{"formula": "bare Cu(110) surface", "case": "reaction Hf(NMe2)4 → C8H23HfN4* + H* (by C-H scission; Hf(NMe2)4 = tetrakis(dimethylamido)hafnium) at a full inhibitor layer of aniline (bound by aniline → C6H6N* + ½ H2; 3.7 per nm²), less one molecule per cell,, 1.08 nm² surface unit cell, gas-phase pressure of 10 Pa", "xc": "transition-state theory on r2SCAN+rVV10", "remark": "not checked against measurements; assumes that the H is carried off; with estimated vibrations", "log10 of the net rate per site in s⁻¹, ignoring competing reactions (150 °C)": 3.6, "log10 of the net rate per site in s⁻¹, ignoring competing reactions (250 °C)": 2.5, "log10 of the net rate per site in s⁻¹, ignoring competing reactions (350 °C)": 1.3}
{"formula": "a-SiO2 with an OH site density of 4.1 sites/nm²", "case": "tetrakis(dimethylamido)molybdenum adsorbed on a full inhibitor layer of bis(dimethylamino)dimethylsilane (bound by SiMe2(NMe2)2 + H* → SiC4H12N* + C2H7N; 2.1 per nm²), surface cell area 1.45 nm²", "xc": "HSE06-D3(BJ)//r2SCAN+rVV10", "remark": "not checked against measurements; one patch of a glass that a learned potential made; the slab has a lower form", "molecular adsorption energy (negative if bound) [eV]": -0.67}
{"formula": "a-HfO2 with an OH site density of 6.7 sites/nm²", "case": "reaction O-H* + Si2H6 → O-SiH2(SiH3)* + H2, surface cell area 1.19 nm²", "xc": "optB88-vdW//r2SCAN+rVV10", "remark": "r2SCAN+rVV10 missed its lab check on barriers; one patch of a glass that a learned potential made", "activation barrier (from the adsorbed state) [eV]": 0.85, "transition-state energy (relative to the separated reactants) [eV]": 0.17}
{"formula": "bare W(110) surface", "case": "reaction WOCl4 → WOCl3* + Cl* at a full inhibitor layer of butanethiol (bound by BuSH → C4H9S* + ½ H2; 6.1 per nm²), 1.48 nm² surface unit cell, gas-phase pressure of 10 Pa", "xc": "transition-state theory on rev-vdW-DF2//r2SCAN+rVV10", "remark": "not checked against measurements; from a constrained structure, not a true saddle; the inhibitors move aside, over an unknown barrier; the top may be a constrained point on the way into the layer; the top of the way in, as none of the reaction's own was located; with estimated vibrations", "log10 of the reverse rate constant in s⁻¹ (400 °C)": -7.1, "log10 of the reaction probability per collision (400 °C)": -26.1}
{"formula": "bare TiN(100)", "case": "dicarbonyl(cyclopentadienyl)(ethyl)ruthenium adsorbed on a full inhibitor layer of acetic acid (bound by AcOH → C2H3O2* + ½ H2; 5.6 per nm²), 1.78 nm² cell, gas at 10 Pa", "xc": "transition-state theory on r2SCAN+rVV10", "remark": "not checked against measurements; with estimated vibrations", "log10 of the equilibrium fractional coverage by the intact molecule, ignoring reactions (250 °C)": -10.3}
{"formula": "amorphous Si3N4 with 4.3 NH2 and 4.3 NH per nm², carrying the product of N-H* + MoO2(acac)2 → N-MoO2(acac)* + Hacac", "case": "reaction MoO2(acac)* + H2 → MoHO(OH)(acac)*, 2.33 nm² cell, gas at 10 Pa", "xc": "transition-state theory on rev-vdW-DF2//r2SCAN+rVV10", "remark": "not checked against measurements; its edge-sharing tetrahedra may be unusually reactive; one patch of a glass that a learned potential made; the precursor's own reaction is doubtful; the reference surface relaxed to a lower form; the slab has a lower form; with estimated vibrations", "log10 of the rate constant of the reaction from the adsorbed state in s⁻¹ (250 °C)": -3.6}
{"formula": "bare Ru(0001) surface", "case": "reaction [C2H5S]* + Hf(NMe2)4 → NMe2* + [C2H5S]Hf(NMe2)3 (Hf(NMe2)4 = tetrakis(dimethylamido)hafnium) at a full inhibitor layer of diethyl disulfide (bound by Et2S2 → 2 C2H5S*; 2.5 per nm²), 1.57 nm² surface unit cell, gas-phase pressure of 10 Pa", "xc": "transition-state theory on optB88-vdW//r2SCAN+rVV10", "remark": "not checked against measurements; from a constrained structure, not a true saddle; with estimated vibrations", "log10 of the rate constant of the reaction from the adsorbed state in s⁻¹ (250 °C)": -8.1}
{"formula": "amorphous WO3 with 4.1 OH/nm² (model of the native oxide on W)", "case": "reaction C5H13O3Si* + H2O → C5H14O3Si + OH* at a full inhibitor layer of trimethoxy(propyl)silane (bound by Si(nPr)(OMe)3 + H* → SiC5H13O2* + CH4O; 2.0 per nm²), 1.46 nm² surface unit cell, gas-phase pressure of 10 Pa", "xc": "transition-state theory on HSE06-D3(BJ)//r2SCAN+rVV10", "remark": "r2SCAN+rVV10 missed its lab check on layers' densities and losses; a higher saddle may lie on the way; one patch of a glass that a learned potential made; with estimated vibrations", "log10 of the net rate per site in s⁻¹, ignoring competing reactions (150 °C)": -14.8, "log10 of the net rate per site in s⁻¹, ignoring competing reactions (250 °C)": -11.9, "log10 of the net rate per site in s⁻¹, ignoring competing reactions (350 °C)": -10.0, "log10 of the net rate per site in s⁻¹, ignoring competing reactions (450 °C)": -8.5}